- NbMoSn₄ (I4/mcm), bismuth-for-tin substitution, 1 out of 16: r2SCAN near-Fermi-level density of states (DOS, window half-width ≈ 0.4 eV) 0.558 states/eV per atom
- LaAlPb₂ (P-3m1): LDA (remark: doubtful: this method may have relaxed the cell to another structure than the given one) near-Fermi-level density of states (DOS, window half-width ≈ 0.4 eV) 0.447 states/eV per atom
- SrPd₄Si₂ (P4₂/mnm): rMGGAC near-Fermi-level density of states (DOS, window half-width ≈ 0.4 eV) 0.452 states/eV per atom
- U4Ir4TlIn (P4/m): r2SCAN near-Fermi-level density of states (DOS, window half-width ≈ 0.4 eV) 1.285 states/eV per atom, near-E_F spin polarization 48.80 %, highest spin moment of any atom 1.821 μB
- Ti₃Nb₂C₂N₃ (I4/mmm), oxygen-for-nitrogen substitution (next to 2 Nb and 4 Ti), 1 out of 15: vdW-DF2 near-Fermi-level density of states (DOS, window half-width ≈ 0.4 eV) 0.411 states/eV per atom
- W₂MoN₃ (P-6m2), neutral molybdenum vacancy, simulation box of 24 atoms: PBEsol near-Fermi-level density of states (DOS, window half-width ≈ 0.4 eV) 0.460 states/eV per atom
- In₂AlSb₃ (Pmmn): r2SCAN near-Fermi-level density of states (DOS, window half-width ≈ 0.4 eV) 0.315 states/eV per atom
- Ag3AuSn4Sb4 (Pc): optPBE-vdW (remark: doubtful) near-Fermi-level density of states (DOS, window half-width ≈ 0.4 eV) 0.391 states/eV per atom